With DFT (r2SCAN), we obtain for monoclinic titanium tantalum nitride Ti5TaN6 (space group C2/m) a formation enthalpy of -1.81 eV atom⁻¹.
With DFT (r2SCAN), we obtain for monoclinic YC (yttrium monocarbide) (space group C2/m) a formation enthalpy of -0.35 eV atom⁻¹.
Calculations on orthorhombic strontium calcium germanide SrCaGe (space group Pnma) with r2SCAN+rVV10 yield a formation enthalpy of -0.74 eV atom⁻¹.
Calculations on Mn3Co4Ga (space group R-3m) with DFT (r2SCAN) yield a formation enthalpy of -0.18 eV atom⁻¹.
With DFT (r2SCAN), we obtain for cubic intermetallic ErCu4Ag (space group F-43m) a formation enthalpy of -0.25 eV atom⁻¹.
With DFT (r2SCAN), we obtain for orthorhombic CdZn4TeSe4 (space group Imm2) a formation enthalpy of -0.76 eV atom⁻¹.
Calculations on orthorhombic lithium strontium arsenide LiSrAs (space group Pnma) with DFT (r2SCAN) yield a formation enthalpy of -1.21 eV atom⁻¹.
With r2SCAN+rVV10, we obtain for orthorhombic CdInSbTe (space group Pmn21) a formation enthalpy of -0.35 eV atom⁻¹.
With r2SCAN+rVV10, we obtain for cubic gallium aluminum antimonide Ga7AlSb8 (space group F-43m) a formation enthalpy of -0.21 eV atom⁻¹.
With HSE06+D3, we obtain for In3AsSe6 (space group P-1) a formation enthalpy of -0.49 eV atom⁻¹.
With DFT (r2SCAN), we obtain for rhombohedral Sc2AsSe (space group R-3m) a formation enthalpy of -1.76 eV atom⁻¹.
With DFT (r2SCAN), we obtain for triclinic RaCa7Nb8O24(O2)4 (space group P1) a formation enthalpy of -2.84 eV atom⁻¹.
When Na2SiO3 (Cmc21) is measured, the formation enthalpy is -1518.8 kJ/mol (298 K). Calculations on orthorhombic Na2SiO3 (sodium metasilicate) (space group Cmc21) with HSEsol yield a formation enthalpy of -2.48 eV atom⁻¹.
With r2SCAN+rVV10, we obtain for SiTeS (space group P21/c) a formation enthalpy of -0.39 eV atom⁻¹.
Calculations on orthorhombic intermetallic ZrIrAl (space group Amm2) with DFT (r2SCAN) yield a formation enthalpy of -0.90 eV atom⁻¹.
Calculations on Y4BeI5 (space group C2/m) with r2SCAN+rVV10 yield a formation enthalpy of -1.16 eV atom⁻¹.
Calculations on MgZn3Te4 (space group I-42m) with r2SCANh yield a formation enthalpy of -0.73 eV atom⁻¹.
With DFT (r2SCAN), we obtain for monoclinic Gd8Nb7O28(PO4) (space group C2) a formation enthalpy of -3.37 eV atom⁻¹.
With r2SCAN+rVV10, we obtain for tetragonal Li2CdSiTe4 (space group I-42m) a formation enthalpy of -0.60 eV atom⁻¹.
With DFT (r2SCAN), we obtain for Fe3Sn7 (space group Im-3m) (no spin) a formation enthalpy of 0.32 eV atom⁻¹.
Calculations on monoclinic intermetallic Mn5Co4Al9 (space group C2/m) with DFT (r2SCAN) yield a formation enthalpy of -0.39 eV atom⁻¹.
With DFT (r2SCAN), we obtain for orthorhombic bismuth molybdenum oxide BiMoO4 (space group Cmcm) a formation enthalpy of -1.83 eV atom⁻¹.
Calculations on CrB-type strontium monogermanide (space group Cmcm) with r2SCAN+rVV10 yield a formation enthalpy of -0.74 eV atom⁻¹.
With r2SCAN+rVV10, we obtain for LiIn7Te4Se16 (space group I-4) a formation enthalpy of -0.46 eV atom⁻¹.
Calculations on rhombohedral strontium zirconium nitride SrZrN2 (space group R-3m) with DFT (r2SCAN) yield a formation enthalpy of -1.56 eV atom⁻¹.
With DFT (r2SCAN), we obtain for orthorhombic cesium silver tantalum sulfide Cs2AgTaS4 (space group Fddd) a formation enthalpy of -1.27 eV atom⁻¹.
Calculations on orthorhombic intermetallic MnFe14Ga (space group Cmmm) with DFT (r2SCAN) yield a formation enthalpy of 0.00 eV atom⁻¹.
With DFT (r2SCAN), we obtain for triclinic Tl2SiSe3 (space group P-1) a formation enthalpy of -0.57 eV atom⁻¹.
Calculations on trigonal HgAs2O6 (space group P-31m) with r2SCAN+rVV10 yield a formation enthalpy of -1.21 eV atom⁻¹.
Calculations on monoclinic La2O(CN2)2 (space group C2/c) with r2SCAN+rVV10 yield a formation enthalpy of -1.52 eV atom⁻¹.
With DFT (r2SCAN), we obtain for hexagonal intermetallic Lu3Y (space group P63/mmc) a formation enthalpy of 0.01 eV atom⁻¹.
Calculations on hexagonal intermetallic In2Bi (space group P63/mmc) with DFT-PBEsol yield a formation enthalpy of 0.00 eV atom⁻¹.